* Rb5SmO4 (space group Pmmn, #59): HSE06 (remark: 4f levels left out) computed direct gap Eg^dir 3.02 eV
* Cs3PmBi2Te6 (space group C2/m, #12): HSE06 (remark: 4f levels left out) computed direct gap Eg^dir 2.40 eV